Calculated properties

| Compound | System | Method | Mean in-plane stiffness (2D Young's modulus) [N/m] |
|---|---|---|---|
| CdI2 (cadmium(II) iodide) | nanosheet | DFT-r2SCAN | 24.63 |
| SnI2 (tin diiodide) | nanosheet | DFT-PBEsol | 15.08 |
| ZrSe2 (zirconium diselenide) | nanosheet | DFT-PBEsol | 64.37 |
| GeSb2Te4 (GST124) | nanosheet | PET-MAD-S 1.6 (machine-learned potential) | 68.40 |
| GaS (gallium(II) sulfide) | nanosheet | DFT-r2SCAN | 88.42 |
| ZrSSe | sheet | DFT (LDA) | 72.34 |
| ordered In0.5Ga0.5S | nanosheet | DFT (LDA) | 70.73 |
| MoSSe | nanosheet | CHGNet 0.3.0 (machine-learned potential) | 72.20 |
| TiSSe | nanosheet | DFT-PBEsol | 75.67 |
| C | sheet | PET-MAD-S 1.6 (machine-learned potential) | 295.2 |
| SnCl2 (tin(II) chloride) | nanosheet | DFT-PBE | 16.26 |
| GeSSe | sheet | DFT-PBE | 73.92 |
| PbSe (lead(II) selenide) | nanosheet | DFT-PBEsol | 53.05 |
| GeS (germanium monosulfide) | nanosheet | DFT-PBE | 18.01 |
| GaTe (gallium(II) telluride) | nanosheet | vdW-DF-cx | 55.16 |
| ordered Zn0.5Hg0.5Br2 | nanosheet | DFT-PBEsol | 20.17 |
| WSe2 (tungsten diselenide) | nanosheet | DFT-PBE | 115.0 |
| WTe2 | sheet | DFT-r2SCAN | 91.34 |
| HfSe2 (hafnium diselenide) | nanosheet | CHGNet 0.3.0 (machine-learned potential) | 22.34 |
| HfSeO | nanosheet | DFT-PBEsol | 120.0 |
| WSeTe | nanosheet | DFT-PBE | 100.5 |
| VSe2 (vanadium diselenide) | nanosheet | MACE-MPA-0 (machine-learned potential) | 75.07 |
| ScSbSeTe2 | nanosheet | DFT-PBEsol | 60.27 |
| SnS2 (tin(IV) sulfide) | nanosheet | DFT-PBEsol | 70.20 |
| NaBiCl4 | sheet | DFT-PBEsol | 15.16 |
| Sb | sheet | vdW-DF-cx | 33.63 |
| ZnCl2 | sheet | DFT-r2SCAN | 38.38 |
| PdTa2Te5 | nanosheet | DFT-PBEsol | 66.26 |
| HfSeTe | nanosheet | DFT-PBEsol | 49.05 |
| AlN (aluminum nitride) | nanosheet | PET-OMat-S (machine-learned potential) | 106.7 |
| WSSe | nanosheet | DFT-PBE | 126.7 |
| ordered Hg0.5Zn0.5Cl2 | nanosheet | DFT-PBEsol | 18.97 |